Within r2SCAN, trigonal BaSi2 [P-3m1] is found to have a density of states within about 0.2 eV of the Fermi level of 0.279 states/eV per atom, a mean Fermi velocity of 5.681 10⁵ m/s, a Drude plasma energy (mean over directions) of 3.393 eV, a Drude plasma energy (in the basal plane) of 3.615 eV, a Drude plasma energy (along c) of 2.899 eV and a resistivity times mean free path, ρλ (mean over directions) of 28.00 10⁻¹⁶ Ω m².